Computed values

[harmonic transition-state theory on r2SCAN+rVV10//rev-vdW-DF2] CHCHCCHCHCHCCH(a) → CHCCHCHCHCCH(a) + CH(a) on the rhodium (100) surface (remark: the same calculation in rev-vdW-DF2 missed its lab check on barriers): log10 of the forward rate constant in s⁻¹ at 200 °C = 1.7, log10 of the forward rate constant in s⁻¹ at 300 °C = 3.8, log10 of the forward rate constant in s⁻¹ at 400 °C = 5.3, log10 k_b (s⁻¹ per site, unit coverages) at 300 °C = -2.9
[rev-vdW-DF2//r2SCAN+rVV10] bare (001) surface of monoclinic ZrO2, etch step *ZrBr2 + HBr(g) → *ZrBr2-Br + H (on 1 O), where Br is shared with Zr (HBr splitting its H-Br bond; once the site has reacted with 2 HBr), simulation box with 1.07 nm² in-plane area (remark: not checked against measurements; the surface is metastable, as it has a lower form): adsorption energy of the pre-reaction complex (negative if exothermic) = -0.42 eV
[r2SCAN+rVV10//rev-vdW-DF2] CH3CH2I on the (0001) face of ruthenium precovered by 1,3-cyclohexadiene at 1.9 per nm², 1.59 nm² cell, chd: 1,3-cyclohexadiene (remark: the same calculation in rev-vdW-DF2 missed its lab check on clean surfaces; the clean surface's cell may differ in width): weakening of adsorption relative to the clean surface (positive if weaker) = 0.37 eV
[r²SCAN] amorphous Ga-Zn oxide (Ga:Zn = 1:5), O atom (bonded to 1 Ga and 3 Zn; 3.49 Å from the defect) at interstitial H (charge -1; as H on metal; nearest metals Zn at 1.7 Å, Zn at 2.0 Å, Zn at 2.4 Å, Zn at 2.5 Å and Zn at 2.9 Å) (remark: not checked against measurements; a learned potential made the glass; usually not the lowest form at this charge; without the cell's charged background, about 0.2 eV higher per unit of positive charge; with the core hole its sign may differ): initial-state oxygen 1s core-electron binding energy minus its mean value in the film without defects = 0.49 eV, initial-state O 1s core-level shift (CLS) from the same atom's binding energy in the pristine structure = -0.06 eV
[TASK] Zn on Al's site near the interface of amorphous Al2O3 on amorphous InGa3Zn2O8, 1.3 Å into the amorphous Al2O3 from interface 2, at a site bonded to 4 O (remark: one site in one model; one charge is only metastable; the glass itself may hold the carrier; involves a charge at which the stack's own anions bond to each other; a charge may be bound only by the small cell; the same calculation in HSE06 missed its lab check): (+1/0) charge transition level above the a-InGa3Zn2O8 VBM = -0.74 eV
[r2SCAN molecular dynamics] amorphous HfO2 with 6.7 OH per nm², then modified (added HF: 1.7 per nm²), recoil ejection of HfF(OH) from the surface, simulated at 0 K in a 1.19 nm² cell, one trajectory: HfF(OH) (4 Hf-O bonds to the surface, Hf 2.06 Å below the highest atom) kicked as a whole along the outward normal with 10.69 eV, the departing fragment being the kicked atoms plus any ligands held on them, less any that have broken away (remark: may be off, as the trajectory didn't conserve energy well; a learned potential made the glass): restoring force on the departing fragment at 17.8 fs = 6.12 eV/Å, restoring force on the departing fragment at 37.3 fs = 7.20 eV/Å, restoring force on the departing fragment at 64.3 fs = 4.78 eV/Å, restoring force on the departing fragment at 106.3 fs = 1.38 eV/Å, restoring force on the departing fragment at 155.8 fs = 0.50 eV/Å, restoring force on the departing fragment at 210.41 fs = -0.23 eV/Å
[r2SCAN+rVV10] fluorinated wurtzite ZnO(10-10) (F coverage 11.9 nm⁻²), surface Zn atom (bonded to O and 2 F, and to 2 F of the adsorbate; 2.7 Å below the adsorbate-free surface's top heavy atom) beside reacted F2 (split into 2 × F (on Zn)), adsorption density 0.75 nm⁻² (remark: the surface is metastable, as it has a lower form; other products may be lower): internuclear distance of the zinc-oxygen bond = 1.95 angstrom, shortest Zn–F bond length = 1.96 angstrom, longest Zn–F bond = 2.01 angstrom, shortest Zn–F bond length to the adsorbate = 2.00 angstrom, longest Zn–F(ads) bond length = 2.06 angstrom
[HSE06 ΔSCF on r2SCAN geometries] a-InGaZnO (In:Ga:Zn = 4:1:1), In atom (with a share of the trapped electrons; neighbours O at 2.12, 2.32, 2.41, 2.41, 2.53 and 2.64 Å; nearest metal In at 2.87 Å; 2.83 Å from the defect) at interstitial H (charge -1; as a hydroxyl; nearest metals In at 2.5 Å, In at 2.5 Å, Zn at 2.5 Å, In at 2.8 Å and In at 3.0 Å) (remark: not checked against measurements; a learned potential made the glass; metals trap two of the electrons, and in HSE06 such forms are almost never as stable as charge +1; includes a lasting rearrangement of the glass; without the cell's charged background, about 0.2 eV higher per unit of positive charge): In 3d core-level shift (CLS) from the mean In binding energy in the pristine film = 0.03 eV
[r2SCAN+rVV10] a 3-atom Zn cluster on bare Si(100), with buckled dimers (p(2×2)), lowest form found, unreacted with the surface (remark: this method missed its lab check; may include a change of the surface itself): E_b/n relative to isolated adatoms (positive = attractive) = 0.12 eV, E_(N−1) + E_1 − E_N (adsorbed clusters and isolated adatom) = -0.03 eV, E_form per atom (vs. bulk metal) = 0.06 eV, energy released per atom on forming the adsorbed cluster from free gas-phase atoms (positive if exothermic) = 1.63 eV
[rev-vdW-DF2] CH2CHNCCH2 adsorbate on the Co/Si-terminated CoSi2(110) facet (remark: the surface itself rearranges): shortest interfacial C–Si bond, adsorbate C to surface Si = 1.91 angstrom, shortest interfacial N–Co bond, adsorbate N to surface Co = 1.98 angstrom, longest carbon-carbon bond length in the adsorbate = 1.52 angstrom, longest intra-adsorbate C-N bond length = 1.48 angstrom
[r2SCAN+rVV10] Ti(OiPr)4 adsorbed on fluorinated rutile TiO2(110), with 5.2 terminal F and 5.2 bridging F per nm², adsorbed as the whole molecule, 0.65 per square nanometre (remark: partly dissociated, with a bond stretched by over 18%; the surface is metastable, as it has a lower form; at best metastable, as a reacted form is lower in r2SCAN+rVV10): closest bonding distance of adsorbate Ti to surface F = 2.33 angstrom, closest bonding distance of adsorbate O to surface Ti = 1.97 angstrom, largest-magnitude change in Ti-O bond length on adsorption (signed) = 0.338 angstrom, largest-magnitude change in C-O bond length on adsorption (signed) = 0.068 angstrom, largest-magnitude change in C-H bond length on adsorption (signed) = -0.014 angstrom
[r2SCAN+rVV10] single Cu adatom on the Al(111) surface whose outermost layer is one-quarter Mn (remark: not checked against measurements; the adatom is metastable, as it's lower once it enters or rearranges the surface; the adatom is partly embedded, or the surface buckles under it; the added element's arrangement is assumed): lowest hopping diffusion barrier = 0.041 eV